First-principles data

formula & method & R_Sc–Cl (reacting bond in reactant 1) [Å] & Mayer bond order of the first reactant's reacting scandium–chlorine bond & atomic charge of Sc in the first reactant from Hirshfeld population analysis [e] \\
\hline
homogeneous gas reaction ScCl3 + SiF2 → Sc(SiClF2)Cl2 (bond insertion) & ωB97X-D3(BJ) & 2.27 & 1.09 & 0.70 \\